single MoS$_{2}$ sheet, one impact of a neutral 75 eV Ar atom, incident along the normal, aimed at a point 0.1 Å from the middle of the widest gap between the top atoms, on a line that passes 1.73 Å from S at the top and 1.87 Å from S at the top, slab at 0 K, at the moment of the greatest force on the projectile by r2SCAN molecular dynamics (remark: one trajectory, not a mean) → F$_{projectile}$ 15.6 eV/Å, projectile distance to the closest sulfur atom 1.90 angstrom, projectile depth d below the host's uppermost atom (d < 0 above it) -0.68 angstrom, projectile kinetic energy 61.37 eV
rearranged form of amorphous SiO2 with F, one impact of a neutral 25 eV Cl atom, incident along the normal, on a line that passes 0.56 Å from F 1.4 Å below the top and 0.92 Å from Si 2.3 Å below the top, slab at 0 K, at the moment of the greatest force on the projectile by r2SCAN molecular dynamics (remark: one trajectory, not a mean; a learned potential made the glass) → F$_{projectile}$ 25.0 eV/Å, projectile distance to the closest fluorine atom 1.42 angstrom, projectile kinetic energy 11.83 eV
bare W(100), one impact of a neutral 25 eV He atom, incident along the normal, on a line that passes 0.46 Å from W at the top and 1.80 Å from W 1.5 Å below the top, slab at 0 K, at the moment of the greatest force on the projectile by r2SCAN molecular dynamics (remark: one trajectory, not a mean) → F$_{projectile}$ 94.8 eV/Å, projectile distance to the closest tungsten atom 1.02 angstrom, projectile depth d below the host's uppermost atom (d < 0 above it) -0.87 angstrom, projectile kinetic energy 4.43 eV
bare (111) face of Cu, one impact of a neutral 50 eV Ar atom, incident along the normal, aimed at a point 0.1 Å from the middle of the widest gap between the top atoms, on a line that passes 1.36 Å from Cu at the top and 1.47 Å from Cu at the top, slab at 0 K, at the moment of the greatest force on the projectile by r2SCAN molecular dynamics (remark: one trajectory, not a mean) → F$_{projectile}$ 30.6 eV/Å, projectile distance to the closest copper atom 1.55 angstrom, projectile depth d below the host's uppermost atom (d < 0 above it) -0.62 angstrom, projectile kinetic energy 30.05 eV
graphite(0001), one impact of a neutral 5 eV Ar atom, incident at 60° from the normal, on a line that passes 1.42 Å from C at the top and 1.17 Å from C at the top, slab at 0 K, at the moment of the greatest force on the projectile by r2SCAN molecular dynamics (remark: one trajectory, not a mean) → F$_{projectile}$ 3.2 eV/Å, projectile distance to the closest carbon atom 2.60 angstrom, projectile depth d below the host's uppermost atom (d < 0 above it) -2.25 angstrom
clean monoclinic HfO$_{2}$($\bar{1}$11) surface, one impact of a neutral 25 eV Ar atom, incident along the normal, on a line that passes 0.83 Å from O 1.0 Å below the top and 1.46 Å from Hf 1.5 Å below the top, slab at 0 K, at the moment of the greatest force on the projectile by r2SCAN molecular dynamics (remark: one trajectory, not a mean) → F$_{projectile}$ 30.7 eV/Å, projectile distance to the closest hafnium atom 1.80 angstrom, projectile depth d below the host's uppermost atom (d < 0 above it) 0.37 angstrom, projectile kinetic energy 2.44 eV
Si(100)-(2×1):H with one H per dimer Si atom, one impact of a neutral 25 eV He atom, incident along the normal, on a line that passes 1.92 Å from Si 1.2 Å below the top and 0.14 Å from Si 2.5 Å below the top, slab at 0 K, at the moment of the greatest force on the projectile by r2SCAN molecular dynamics (remark: the pseudopotentials make the closest collision's repulsion too low; one trajectory, not a mean) → F$_{projectile}$ 78.5 eV/Å, projectile distance to the closest silicon atom 0.81 angstrom, projectile depth d below the host's uppermost atom (d < 0 above it) 1.69 angstrom, projectile kinetic energy 1.17 eV
bare Pt(111), one impact of a neutral 14.3 eV Xe atom, incident at 45° from the normal, on a line that passes 0.44 Å from Pt at the top and 1.89 Å from Pt at the top, slab at 0 K, at the moment of the greatest force on the projectile by r2SCAN molecular dynamics (remark: one trajectory, not a mean) → F$_{projectile}$ 26.2 eV/Å, projectile distance to the closest platinum atom 1.96 angstrom, projectile depth d below the host's uppermost atom (d < 0 above it) -1.58 angstrom, projectile kinetic energy 4.51 eV